DFT-HSE06 gives the point defect Cr_i in zinc blende Ge0.5Si0.5 (ordered model, q = +1, spin moment 5 μB) a d(Cr–Si) for the 4 closest Si atoms of 2.51 Å, a stretching force constant between chromium and each of its 4 nearest silicon atoms of 4.2 eV/Å², a d(Cr–Ge) for the 6 closest Ge atoms of 2.81 Å and a stretching force constant between chromium and each of its 6 nearest germanium atoms of 1.5 eV/Å².